DFT results

1. MoCo4Pt (space group F-43m), +3% biaxial strain in the (001) plane, other dimensions held: DFT-LDA (remark: doubtful) magnetocrystalline anisotropy (positive for an easy axis) -0.008 meV/atom, magnetocrystalline anisotropy per volume (positive for an easy axis) -0.105 MJ/m³, orbital moment of the most magnetic element 0.039 μB, energy relative to the unstrained cell 40.47 meV/atom, mean in-plane stress, positive in tension 17.20 GPa
2. Co2AgCu (space group P4mm): DFT (PBEsol) (remark: doubtful) magnetocrystalline anisotropy (positive for an easy axis) -0.106 meV/atom, magnetocrystalline anisotropy per volume (positive for an easy axis) -1.386 MJ/m³
3. YCrPt6 (space group P4/mmm): DFT-LDA (remark: doubtful) magnetocrystalline anisotropy (positive for an easy axis) 0.071 meV/atom, magnetocrystalline anisotropy per volume (positive for an easy axis) 0.743 MJ/m³
4. PtCo₅ (space group P6̄2m, #189): BEEF-vdW (remark: doubtful) magnetocrystalline anisotropy (positive for an easy axis) 0.044 meV/atom, magnetocrystalline anisotropy per volume (positive for an easy axis) 0.634 MJ/m³
5. CoPt₄ (space group I4/mmm, #139), +1.6% biaxial strain in the (001) plane, other dimensions held: DFT (PBEsol) (remark: doubtful) magnetocrystalline anisotropy (positive for an easy axis) 0.214 meV/atom, magnetocrystalline anisotropy per volume (positive for an easy axis) 2.343 MJ/m³, energy relative to the unstrained cell 13.22 meV/atom
6. CoNi₄ (space group I4/mmm, #139), on the lattice of RhNi4: DFT (PBEsol) (remark: doubtful) magnetocrystalline anisotropy (positive for an easy axis) 0.007 meV/atom, magnetocrystalline anisotropy per volume (positive for an easy axis) 0.106 MJ/m³; vs measured: unstrained Co0.2Ni0.8 (alloy, Fm-3m): magnetic anisotropy constant -0.0004 MJ/m³ (293 K, K1; composition in %)
7. Zr₂FeN (space group P6₃/mmc, #194): DFT (PBEsol) (remark: doubtful) magnetocrystalline anisotropy (positive for an easy axis) -0.047 meV/atom, magnetocrystalline anisotropy per volume (positive for an easy axis) -0.529 MJ/m³
8. Mg6MnAs2 (space group P-62m), -1.5% uniaxial strain along [0001]: DFT (PBEsol) (remark: doubtful: differences from other cells or methods may come from unequal k-meshes, smearings or other settings) magnetocrystalline anisotropy (positive for an easy axis) 0.005 meV/atom, magnetocrystalline anisotropy per volume (positive for an easy axis) 0.040 MJ/m³
9. Co₂PtNi (space group Pmmm, #47): DFT (PBEsol) (remark: doubtful) magnetocrystalline anisotropy (positive for an easy axis) 0.504 meV/atom, magnetocrystalline anisotropy per volume (positive for an easy axis) 6.884 MJ/m³
10. Co₂PtNi₃ (space group P3m1, #156): DFT (PBEsol) (remark: doubtful) magnetocrystalline anisotropy (positive for an easy axis) 0.275 meV/atom, magnetocrystalline anisotropy per volume (positive for an easy axis) 3.842 MJ/m³
11. CrPt₄Ni₃ (space group I4/mmm, #139), -3.6% uniaxial strain along [001]: DFT-LDA (remark: doubtful) magnetocrystalline anisotropy (positive for an easy axis) -0.098 meV/atom, magnetocrystalline anisotropy per volume (positive for an easy axis) -1.254 MJ/m³, orbital moment of the most magnetic element 0.052 μB, energy relative to the unstrained cell 9.796 meV/atom, uniaxial stress, positive in tension -6.814 GPa
12. FeS (space group P-6m2), at 12 GPa: DFT-LDA (remark: not the ground state; doubtful) magnetocrystalline anisotropy (positive for an easy axis) 0.099 meV/atom, magnetocrystalline anisotropy per volume (positive for an easy axis) 1.441 MJ/m³, orbital moment of the most magnetic element 0.029 μB; vs measured: FeS (NiAs type, P63/mmc) at ambient pressure: magnetic anisotropy constant 0.01 MJ/m³
13. FeRh₃Al₂ (space group P4/mmm, #123), -2.4% biaxial strain in the (001) plane: DFT-LDA (remark: doubtful: differences from other cells or methods may come from unequal k-meshes, smearings or other settings) magnetocrystalline anisotropy (positive for an easy axis) 0.014 meV/atom, magnetocrystalline anisotropy per volume (positive for an easy axis) 0.182 MJ/m³
14. SnVS₂Se₂ (space group P3̄m1, #164): rVV10 (remark: doubtful) magnetocrystalline anisotropy (positive for an easy axis) -0.063 meV/atom
15. LaCo2As2 (space group I4/mmm): DFT (PBEsol) (remark: doubtful) magnetocrystalline anisotropy (positive for an easy axis) 0.135 meV/atom, magnetocrystalline anisotropy per volume (positive for an easy axis) 1.301 MJ/m³
16. NiAg3 (space group P4/nmm): DFT (PBEsol) (remark: doubtful: the differences between the cells may be largely numerical noise or rounding) magnetocrystalline anisotropy (positive for an easy axis) -0.005 meV/atom, magnetocrystalline anisotropy per volume (positive for an easy axis) -0.058 MJ/m³